At the MACE-MPA-0 (machine-learned potential) level, BC2P (P2221, no. 17) shows a mean atomic volume of 8 Å^3/atom.
At the DFT (PBEsol) level, MgGeFe4O8 (F-43m, no. 216) (magnetic moments reversed on every other (001) plane) shows a mean atomic volume of 11 Å^3/atom.